Calculated properties

| crystal | symmetry | system | functional | volume [Å^3/atom] |
|---|---|---|---|---|
| Si2CGe | Pmn2_1 | -0.75% biaxial strain in the (001) plane | DFT (PBEsol) | 15 |
| Mg2TiSiO6 | R3 | +2% uniaxial strain along [0001] | rigid-ion Morse (force field) | 10 |